Simulation summary

Within LAK with a full core hole on r2SCAN geometries, an O atom (of a hydroxyl; neighbours In at 2.18 Å (which has 6 O), In at 2.19 Å (5 O), In at 2.32 Å (6 O); H at 0.983 Å; 0.98 Å from the defect) at interstitial H (charge +1; as a hydroxyl; nearest metals Zn at 2.3 Å, In at 2.4 Å, In at 2.4 Å, In at 2.6 Å and In at 3.7 Å) in amorphous indium zinc oxide with an atomic In:Zn ratio of 5:1 (remark: such values missed their lab check; a learned potential made the glass) is found to have an O K-edge XAS onset shift vs. the same atom in the defect-free structure of 2.40 eV and a change in oxygen K-edge X-ray absorption centroid energy from that of the same atom without the defect of 1.32 eV.
gaseous Ge(iPr)Cl3 (name: trichloro(isopropyl)germane) was studied in G0W0@ωB97X-D3(BJ)//ωB97X-D3(BJ), where its negative of the energy of occupied level 7 relative to vacuum, counted from the highest, degenerate levels grouped equals 13.9 eV, its negative of the energy of occupied level 8 relative to vacuum, counted from the highest, degenerate levels grouped equals 14.1 eV, its negative of the energy of occupied level 9 relative to vacuum, counted from the highest, degenerate levels grouped equals 14.4 eV, its negative of the energy of occupied level 10 relative to vacuum, counted from the highest, degenerate levels grouped equals 15.0 eV, its negative of the energy of occupied level 11 relative to vacuum, counted from the highest, degenerate levels grouped equals 15.7 eV and its negative of the energy of occupied level 12 relative to vacuum, counted from the highest, degenerate levels grouped equals 16.2 eV.
One Ar atom in amorphous WO3 was studied in transition-state theory on r2SCAN on r2SCAN+rVV10 geometries (remark: not checked against measurements; a learned potential made the glass; its cells are open ones, with large voids; uncertain by an order of magnitude or more; a real film may be far more permeable; in some cells one of the path's saddles is unconfirmed, so the barrier may be too low, or a lower path may be missing, or the top is approximate, as no saddle converged), where its common logarithm of the infinite-dilution permeability in mol m⁻¹ s⁻¹ Pa⁻¹ at T = 200 °C (median of 3 supercells) equals -13.8 and its common logarithm of the infinite-dilution permeability in mol m⁻¹ s⁻¹ Pa⁻¹ at T = 400 °C (median of 3 supercells) equals -13.6.
Within HSE06, Fe on B's site in BN [F-43m] (charge 0, spin 5/2, about Td symmetry, nucleus: B with 4 N at 1.56 Å, 3.61 Å from the atom with the most spin, mean of 6 alike) is found to have a ¹¹B quadrupolar coupling constant C_Q of -0.04 MHz and an integrated spin magnetization in the atom's Voronoi volume of 0.000 electrons.
Within HSE06 on r2SCAN geometries, an In atom (bonded to 6 O; 3.95 Å from the defect) at an O vacancy holding one H (charge +1; as H on metal; the missing O was bonded to 3 In and 1 Zn; nearest metals In at 2.1 Å, In at 2.2 Å, Zn at 2.2 Å, In at 2.4 Å and Ga at 2.9 Å) in amorphous In-Ga-Zn oxide (In:Ga:Zn = 3:1:1) (remark: such values missed their lab check, which had only other elements; a learned potential made the glass) is found to have a quadrupole coupling constant C_Q of ¹¹⁵In of 126 MHz.
F on S's site next to Re on Mo's site in 2H-MoS2 [P63/mmc] (2H polytype, at the measured lattice, charge 0, atom: F with 2 Mo at 2.14 Å, part of the defect) was studied in PBEsol ΔSCF on r2SCAN geometries (remark: such values missed their lab check, which had only other elements), where its F 1s BE shift referenced to the fluorine-on-sulfur defect with charge -1 equals 0.57 eV.
Within r2SCAN+rVV10, La-substituted tetragonal HfO2 (P42/nmc) at 12.5% of cation sites with compensating vacancies at 3.12% of O sites, in a planar dopant arrangement filling adjacent cation planes in turn normal to the a axis of the polar phase (Hf28La4O62 periodic cell, no epitaxial constraint, relaxed lattice) (remark: the tetragonal cell is distorted, and is tetragonal only on average) is found to have a Born effective charge Z* of La (average) of 4.27 e, a Born effective charge Z* of Hf (average) of 5.22 e and a Born effective charge Z* of O (average) of -2.63 e.
A gain peak (mostly the symmetric C-H stretch of CH3 bonded to Al) in the infrared difference spectrum (after less before, reacting groups only, field normal to the surface, 20 cm-1 line width) of the step AlMe3 → AlMe2* + Me* on bare Ru(0001) (1.0 nm² cell) was studied in r2SCAN+rVV10 (remark: such values missed their lab check in r2SCAN+rVV10; the product may have lower forms), where its harmonic frequency equals 2999 cm^-1.
Within r2SCAN, substitutional nitrogen (N_O) with additional hydrogen near the a-Al2O3/a-In3GaZn2O8 heterointerface (2.4 Å into the a-In3GaZn2O8 from interface 1) (remark: one site in one model; includes a wider rearrangement of the stack; its depth differs with its charge; the passivant doesn't stay bonded at the defect; not checked against measurements) is found to have a binding energy (positive if bound) relative to interstitial H 5.3 Å into the amorphous In3GaZn2O8, Fermi level at the VBM of amorphous In3GaZn2O8 of -1.68 eV and a H binding energy relative to interstitial H 5.3 Å into a-In3GaZn2O8, positive if bound, E_F at midgap of a-In3GaZn2O8 of -1.31 eV.
Within DD-RSH-CAM, Co_In in ordered In0.25Al0.75As [P-43m, no. 215] (alloy with an ordered atomic arrangement) is found to have a closest cobalt–arsenic distance, charge state 0 of 2.50 angstrom, a magnitude of the Co displacement from its lattice site for defect charge 0 of 0.00 angstrom, a closest cobalt–arsenic distance, charge state -1 of 2.49 angstrom and a magnitude of the Co displacement from its lattice site for defect charge -1 of 0.00 angstrom.
Within PBEsol on HSE06 geometries, a nearest-neighbor Cl_O–Ca_Zr pair in monoclinic zirconia [P21/c, no. 14] (charge -2, spin 1/2, on the O site with 3 Zr at a mean 2.09 Å, about C1 symmetry, nucleus: Zr with 7 O at 2.07 to 2.29 Å, 3.11 Å from the atom with the most spin) (remark: not checked against measurements) is found to have an e²qQ/h (⁹¹Zr) of 11.3 MHz.
Within PBEsol, polar orthorhombic (Pca21) HfO2 with Sc on 3.12% of the cation sites and H on 1.56% of the anion sites (σ = 0, Hf31ScO63H SQS (one configuration), homogeneous P reversal through P4_2/nmc) (remark: the same calculation in r2SCAN+rVV10 missed its lab check; real films switch at far lower fields) is found to have an intrinsic E_c from the steepest slope of the path (forward) of 17.8 MV/cm and an ideal coercive field from the steepest point of the switching energy profile, backward of 17.2 MV/cm.